{"compound": "monoclinic MgS3Te2Zn4", "space_group": "Cm", "system": "neutral Te vacancy (V_Te) (next to 1 Mg and 3 Zn), 30-atom supercell", "method": "r2SCAN", "computed widest gap near the Fermi level [eV]": 1.101, "computed gap between filled and empty levels [eV]": 1.101}
{"compound": "cubic Al12W", "space_group": "Im-3", "system": "Cd replacing W (Cd_W), 1-in-4 replacement", "method": "r2SCAN", "remark": "doubtful", "substitution energy [eV]": 2.28}
{"compound": "trigonal Se6Sn2Zr", "space_group": "P-3m1", "system": "Sb replacing Se (Sb_Se) (site 3 of 3), 1-in-24 replacement", "method": "rev-vdW-DF2", "remark": "doubtful: it includes the strain energy of another functional's geometry", "substitution energy [eV]": 1.40}
{"compound": "monoclinic K3Nb2O9Ta", "space_group": "Pm", "system": "Ba replacing K (Ba_K) (site 3 of 3), 1-in-6 replacement", "method": "r2SCAN", "lattice constant a [Å]": 4.009, "lattice constant b [Å]": 4.009, "lattice constant c [Å]": 12.07, "mean distance from the doped site to its 12 nearest neighbours [Å]": 2.827, "change in volume per atom [%]": 0.254}
{"compound": "orthorhombic Al2InN4Sc", "space_group": "Pmm2", "system": "Pb replacing Al (Pb_Al) (site 1 of 2), 1-in-8 replacement", "method": "PBEsol", "substitution energy [eV]": 6.60}
{"compound": "Ga6PAs5", "space_group": "C2", "system": "(100) surface, 6.0 Å film", "method": "PBEsol", "surface energy [J/m²]": 0.74}
{"compound": "tetragonal MnRh3Ti4", "space_group": "P4/mmm", "method": "mBEEF", "density of states within about 0.2 eV of the Fermi level [states/eV per atom]": 0.856}
{"compound": "Mg3ZnGa4", "space_group": "P-1", "system": "neutral Mg-on-Ga antisite, 32-atom cell", "method": "HSE12s", "density of states within about 0.4 eV of the Fermi level [states/eV per atom]": 0.305}
{"compound": "monoclinic Ag2F8Sb", "space_group": "C2/m", "system": "(100) facet, slab thickness = 10.0 Å", "method": "PBEsol+D3(BJ)", "remark": "doubtful: it includes the strain energy of another functional's geometry", "surface energy [J/m²]": 0.25}
{"compound": "orthorhombic BaN3Sr2Ta", "space_group": "Amm2", "method": "SG4", "remark": "doubtful", "hole mass (harmonic mean over directions) [m_e]": 1.129}
{"compound": "rhombohedral AlGa4P5", "space_group": "R3m", "system": "(11-20) facet, slab thickness = 3.8 Å", "method": "r2SCAN", "computed band gap [eV]": 2.26}
{"compound": "CdHgZn2S4", "space_group": "I-4", "method": "LDA", "computed band gap [eV]": 0.97}
{"compound": "Ti6V6Mn2Cu", "space_group": "Fmmm", "method": "r2SCAN+rVV10", "remark": "doubtful: it includes the strain energy of another functional's geometry", "formation energy [eV per atom]": -0.03}
{"compound": "monoclinic HfS4Zr", "space_group": "C2/c", "method": "HSE06+D3", "computed smallest direct gap [eV]": 2.022}
{"compound": "monoclinic F8MgY2", "space_group": "C2/m", "system": "(110) facet, slab thickness = 11.0 Å", "method": "vdW-DF-cx", "computed band gap [eV]": 6.63}
{"compound": "rhombohedral Ca3Co2O6", "space_group": "R-3c", "system": "Mg replacing Co (Mg_Co) (site 1 of 2), 1-in-8 replacement", "method": "r2SCAN+rVV10", "substitution energy [eV]": -3.31}
{"compound": "rhombohedral C5Nb2Ti3", "space_group": "R-3m", "method": "BEEF-vdW", "density of states within about 0.4 eV of the Fermi level [states/eV per atom]": 0.305}
{"compound": "monoclinic As2NNi2Sr2", "space_group": "C2/m", "method": "r2SCAN+rVV10", "density of states within about 0.2 eV of the Fermi level [states/eV per atom]": 0.569}
{"compound": "triclinic AsGa2In3Sb4", "space_group": "P1", "system": "Mg replacing In (Mg_In) (next to 1 As and 3 Sb), 1-in-9 replacement", "method": "PET-MAD-S 1.6 (machine-learned potential)", "substitution energy [eV]": -0.16}
{"compound": "LaNi2In", "space_group": "P63/mmc", "system": "Ba substituting for La, 1 in 8", "method": "r2SCAN+SOC", "density of states within about 0.4 eV of the Fermi level [states/eV per atom]": 0.697}
{"compound": "trigonal BiCaCu", "space_group": "P31m", "method": "r2SCAN", "lattice constant a [Å]": 7.315, "lattice constant c [Å]": 4.588}
{"compound": "monoclinic BrCl3Nb", "space_group": "C2/m", "method": "r2SCAN+D3(BJ)", "lattice constant a [Å]": 12.09, "lattice constant b [Å]": 6.920, "lattice constant c [Å]": 8.222}
{"compound": "monoclinic Ta2W5", "space_group": "C2/m", "method": "PET-OMAD-S (machine-learned potential)", "shear modulus (Hill average) [GPa]": 96.50, "Young's modulus (Hill average) [GPa]": 257.4, "Poisson's ratio (Hill average)": 0.334, "longitudinal speed of sound in a polycrystal [km/s]": 4.541, "transverse speed of sound in a polycrystal [km/s]": 2.267, "elastic Debye temperature [K]": 299.4}
{"compound": "rhombohedral Ba3Ge2O9Si", "space_group": "R-3m", "method": "r2SCAN", "formation energy [eV per atom]": -2.67}
{"compound": "rhombohedral AlTa6Ti8", "space_group": "R-3", "system": "(0001) facet, slab thickness = 11.2 Å", "method": "r2SCAN", "mean distance to the nearest neighbour [Å]": 2.673, "distance between the film's outermost nuclei [Å]": 9.787, "shortest distance between two atoms [Å]": 2.618}
{"compound": "tetragonal CrGaPd14", "space_group": "P4/mmm", "method": "v2-sregTM", "density of states within about 0.4 eV of the Fermi level [states/eV per atom]": 1.245, "spin polarisation near the Fermi level [%]": 16.17, "largest spin moment on one atom [μB]": 3.054}
{"compound": "monoclinic Ba2In2O5", "space_group": "C2/m", "system": "(001) facet, slab thickness = 11.9 Å", "method": "SCAN+rVV10", "electron affinity [eV]": 3.38}
{"compound": "hexagonal As3Ga3Ti10", "space_group": "P-62m", "method": "rMS-RPBEl", "density of states within about 0.4 eV of the Fermi level [states/eV per atom]": 0.705}
{"compound": "monoclinic Cu4In2SbSn", "space_group": "Pm", "method": "MACE-MPA-0 (machine-learned potential)", "transverse speed of sound in a polycrystal [km/s]": 1.402, "elastic Debye temperature [K]": 178.0}
{"compound": "cubic AuCu7", "space_group": "Fm-3m", "system": "neutral Cu antisite on the Au site (Cu_Au), 32-atom supercell", "method": "HSE06", "density of states within about 0.4 eV of the Fermi level [states/eV per atom]": 0.236}
{"compound": "tetragonal Cu4NiPt4", "space_group": "I4/mmm", "system": "(001) facet, slab thickness = 5.5 Å", "method": "r2SCAN", "magnetic moment [μB per atom]": 0.25}
{"compound": "monoclinic As3BGa3N", "space_group": "Cm", "method": "PET-OMat-S (machine-learned potential)", "remark": "without LO-TO splitting", "highest zone-center phonon [cm⁻¹]": 802}